Simulation summary

Compound, Symmetry, Case, Method, Remark, Result
(001) C54 titanium digermanide surface, Fddd, 10.9 Å thick film, r²SCAN, -, mean NN distance 2.619 Å; film thickness measured between the outermost atomic centers 9.018 Å; minimum atomic pair distance r_min 2.568 Å
(100) orthorhombic Y₄ZnGa₃ surface, Imm2, 6.0 Å thick film, r²SCAN, -, mean NN distance 2.800 Å; film thickness measured between the outermost atomic centers 3.978 Å; minimum atomic pair distance r_min 2.565 Å
(010) orthorhombic CoNiSi₂ surface, Pmc2₁, 5.8 Å thick film, r²SCAN, -, mean NN distance 2.207 Å; film thickness measured between the outermost atomic centers 4.784 Å; minimum atomic pair distance r_min 2.179 Å
Y₄PdCu₂Zn, -, "slab model of the (112̄0) surface, ~7 Å thick ({110} of the parent cubic lattice), outermost Cu replaced by Au", PBEsol, -, mean NN distance 2.906 Å; vertical distance between the top and bottom atoms 5.037 Å; distance from a substituted site to the nearest host atom in the film 2.857 Å
(101̄0) hexagonal Nb₂RhAl₃ surface, P6₃/mmc, 9.0 Å thick film, r²SCAN, -, mean NN distance 2.599 Å; film thickness measured between the outermost atomic centers 7.627 Å; minimum atomic pair distance r_min 2.457 Å
(101̄0) trigonal HfNiAuAl surface, P3̄m1, 7.3 Å thick film, r²SCAN, -, mean NN distance 2.521 Å; film thickness measured between the outermost atomic centers 6.187 Å; minimum atomic pair distance r_min 2.404 Å
Mg6MnGa2, -, "(10-10) film, about 14 Å thick (on the ordered crystal's own axes), with Sn for the outermost Ga", PBEsol, -, mean NN distance 2.848 Å; vertical distance between the top and bottom atoms 12.16 Å; distance from a substituted site to the nearest host atom in the film 2.910 Å
BaPdInGa, R3m, "(11-20) surface, 4.5 Å film", r²SCAN, -, mean NN distance 2.822 Å; film thickness measured between the outermost atomic centers 2.702 Å; minimum atomic pair distance r_min 2.479 Å
(010) monoclinic Sc₅MoN₆ surface, C2/m, 4.7 Å thick film, r²SCAN, -, mean NN distance 2.131 Å; film thickness measured between the outermost atomic centers 2.946 Å; minimum atomic pair distance r_min 2.093 Å
Cs₂LiFeCl₆, -, "slab model of the (110) surface, t ≈ 14 Å, outermost Cl atoms replaced with Br", PBEsol, -, mean NN distance 2.616 Å; vertical distance between the top and bottom atoms 14.27 Å; distance from a substituted site to the nearest host atom in the film 2.393 Å
(112̄0) hexagonal Zr₂NiP₂ surface, P6₃/mmc, 3.7 Å thick film, r²SCAN, -, mean NN distance 2.443 Å; film thickness measured between the outermost atomic centers 2.233 Å; minimum atomic pair distance r_min 2.294 Å
(010) monoclinic Si₂CGe surface, Cm, 10.0 Å thick film, r²SCAN, -, mean NN distance 1.905 Å; film thickness measured between the outermost atomic centers 8.809 Å; minimum atomic pair distance r_min 1.778 Å
(100) tetragonal Hf₂PdGe₂ surface, P4/mbm, 13.1 Å thick film, r²SCAN, -, mean NN distance 2.597 Å; film thickness measured between the outermost atomic centers 12.09 Å; minimum atomic pair distance r_min 2.473 Å
Rb2PdPtO4, Amm2, "(010) surface, 9.7 Å film", r²SCAN, -, mean NN distance 2.161 Å; film thickness measured between the outermost atomic centers 7.189 Å; minimum atomic pair distance r_min 1.947 Å
TaIr₂, -, "slab model of the (010) surface, t ≈ 12 Å, outermost Ir atoms replaced with Rh", PBEsol, -, mean NN distance 2.693 Å; vertical distance between the top and bottom atoms 9.802 Å; distance from a substituted site to the nearest host atom in the film 2.712 Å
YRuSn2, Cmcm, "(001) surface, 14.7 Å film", r²SCAN, -, mean NN distance 2.763 Å; film thickness measured between the outermost atomic centers 14.11 Å; minimum atomic pair distance r_min 2.633 Å
(111) cubic PdZn₃ surface, Pm3̄m, 6.6 Å thick film, r²SCAN, -, mean NN distance 2.647 Å; film thickness measured between the outermost atomic centers 4.734 Å; minimum atomic pair distance r_min 2.583 Å
PdCd, -, "slab model of the (110) surface, t ≈ 11 Å, outermost Cd atoms replaced with Hg", PBEsol, -, mean NN distance 2.773 Å; vertical distance between the top and bottom atoms 8.816 Å; distance from a substituted site to the nearest host atom in the film 2.824 Å
orthorhombic CrGaSe₃, Cmc2₁, "two-dimensional (2D) nanosheet, 2L", r2SCAN+rVV10, -, mean NN distance 2.416 Å; vertical distance between the top and bottom atoms 16.74 Å; mean spacing of neighbouring layers 9.643 Å
Y2PtGa2, -, "(010) film, about 8 Å thick (on the ordered crystal's own axes), with Al for the outermost Ga", PBEsol, -, mean NN distance 2.671 Å; vertical distance between the top and bottom atoms 6.758 Å; distance from a substituted site to the nearest host atom in the film 2.468 Å
(010) orthorhombic Bi₃InTe₆ surface, Cmc2₁, 7.6 Å thick film, HSE06, -, mean NN distance 2.818 Å; film thickness measured between the outermost atomic centers 7.423 Å; minimum atomic pair distance r_min 2.747 Å
(100) tetragonal Ti₂Pt surface, I4/mmm, 7.8 Å thick film, r²SCAN, -, mean NN distance 2.645 Å; film thickness measured between the outermost atomic centers 6.188 Å; minimum atomic pair distance r_min 2.586 Å
(111) cubic Mn₈N surface, Fm3̄m, 12.4 Å thick film, PBEsol, doubtful, mean NN distance 2.004 Å; film thickness measured between the outermost atomic centers 10.33 Å; minimum atomic pair distance r_min 1.854 Å
VRh5, Cmmm, "(010) surface, 22.5 Å film", r²SCAN, -, mean NN distance 2.605 Å; film thickness measured between the outermost atomic centers 20.48 Å; minimum atomic pair distance r_min 2.533 Å
(101̄0) Hf₂TlC MAX phase surface, -, 14.3 Å thick film, r²SCAN, -, mean NN distance 2.453 Å; film thickness measured between the outermost atomic centers 13.75 Å; minimum atomic pair distance r_min 2.162 Å
Sr₂LaAg₆, -, "slab model of the (101̄0) surface, t_film ≈ 14 Å, surface ∥ parent {11-20}_hex, Au replacing the outermost Ag", PBEsol, -, mean NN distance 2.877 Å; vertical distance between the top and bottom atoms 11.67 Å; distance from a substituted site to the nearest host atom in the film 2.718 Å
(110) tetragonal MgSc₂Hf surface, P4/mmm, 11.3 Å thick film, r²SCAN, -, mean NN distance 3.070 Å; film thickness measured between the outermost atomic centers 9.141 Å; minimum atomic pair distance r_min 2.937 Å
EuRu₂As₂, -, "slab model of the (101) surface, t ≈ 8 Å, outermost As atoms replaced with Si", PBEsol, -, mean NN distance 2.493 Å; vertical distance between the top and bottom atoms 6.553 Å; distance from a substituted site to the nearest host atom in the film 2.290 Å
ScSi, Pnma, "(001) surface, 5.3 Å film", r²SCAN, -, mean NN distance 2.560 Å; film thickness measured between the outermost atomic centers 3.986 Å; minimum atomic pair distance r_min 2.412 Å
(001) triclinic Ag₅In₄ surface, P1̄, 8.8 Å thick film, r²SCAN, -, mean NN distance 2.811 Å; film thickness measured between the outermost atomic centers 7.136 Å; minimum atomic pair distance r_min 2.780 Å
NbSiSb, P4/nmm, "(100) surface, 7.3 Å film", r²SCAN, -, mean NN distance 2.648 Å; film thickness measured between the outermost atomic centers 5.621 Å; minimum atomic pair distance r_min 2.466 Å
(0001) hexagonal BaAu₃Bi₃ surface, P6₃/m, 12.0 Å thick film, PBEsol, -, mean NN distance 2.871 Å; film thickness measured between the outermost atomic centers 9.902 Å; minimum atomic pair distance r_min 2.732 Å